Computed values

Compound & Space group & System & Functional & Remark & Result \\
\hline
AlB2-type hafnium diboride & P6/mmm & - & OFR2 & - & mean density of states in a window of roughly ±0.2 eV centred on E_F 0.094 states/eV per atom \\
Ta4CSb2P & P-3m1 & - & r2SCAN & - & mean density of states in a window of roughly ±0.2 eV centred on E_F 0.453 states/eV per atom \\
4H-copper & P6_3/mmc & - & LAK & - & mean density of states in a window of roughly ±0.2 eV centred on E_F 0.300 states/eV per atom; E − E_fcc 4.77 meV atom⁻¹ \\
W3Ti & Pm-3n & - & HSE12s & - & mean density of states in a window of roughly ±0.2 eV centred on E_F 0.883 states/eV per atom \\
Ni3Rh2 & Immm & biaxial ε_∥ = -1.5%, (100) plane & LDA & - & mean density of states in a window of roughly ±0.2 eV centred on E_F 2.000 states/eV per atom; largest on-site spin moment 0.000 μ_B \\
SnPt4Zr & F-43m & lattice fixed to that of ZrNi4Sn & HSE06 & - & mean density of states in a window of roughly ±0.2 eV centred on E_F 0.203 states/eV per atom \\
TaN2F4 & P-1 & -3% uniaxial strain along [001] & HSE12s & - & mean density of states in a window of roughly ±0.2 eV centred on E_F 0.683 states/eV per atom \\
LaAu2Al & R-3m & - & HSE06 & - & mean density of states in a window of roughly ±0.2 eV centred on E_F 0.667 states/eV per atom; ⟨v_F⟩ 5.481 10⁵ m/s; polycrystalline shear modulus in the Voigt-Reuss-Hill approximation 24.99 GPa; Young's modulus E in the Hill approximation 68.42 GPa; second-order elastic constant C11 140.2 GPa; second-order elastic constant C12 67.65 GPa \\
Zn2TiSi & P4/mmm & - & HSEsol & - & mean density of states in a window of roughly ±0.2 eV centred on E_F 0.200 states/eV per atom; ⟨v_F⟩ 8.756 10⁵ m/s; polycrystalline shear modulus in the Voigt-Reuss-Hill approximation 88.22 GPa; Young's modulus E in the Hill approximation 217.1 GPa; second-order elastic constant C11 255.2 GPa; second-order elastic constant C12 82.68 GPa \\
ZnNbSc2 & P4/mmm & - & r2SCAN & - & mean density of states in a window of roughly ±0.2 eV centred on E_F 0.772 states/eV per atom; ⟨v_F⟩ 3.314 10⁵ m/s \\
Ni2ZrMg & Fm-3m & - & LDA (VWN) & - & mean density of states in a window of roughly ±0.2 eV centred on E_F 0.706 states/eV per atom; ⟨v_F⟩ 4.594 10⁵ m/s \\
Mn3Si4 & I4/mmm & - & LDA & - & mean density of states in a window of roughly ±0.2 eV centred on E_F 0.643 states/eV per atom \\
MgFeF6 & R-3 & +2.4% biaxial strain in the (0001) plane & PBEsol+SOC & - & mean density of states in a window of roughly ±0.2 eV centred on E_F 0.586 states/eV per atom; largest on-site spin moment 3.246 μ_B; largest orbital moment magnitude on any atom 0.003 μ_B \\
Ti2CSi MAX phase & - & biaxial ε_∥ = +1.5%, (0001) plane & mBEEF & doubtful & mean density of states in a window of roughly ±0.2 eV centred on E_F 0.377 states/eV per atom \\
VIr & Pmma & on the lattice of CrIr & vdW-DF3-opt1 & - & mean density of states in a window of roughly ±0.2 eV centred on E_F 1.228 states/eV per atom; ⟨v_F⟩ 3.051 10⁵ m/s \\
Al2IrRu3Ti2 & I-4m2 & - & AM05 & - & mean density of states in a window of roughly ±0.2 eV centred on E_F 0.522 states/eV per atom \\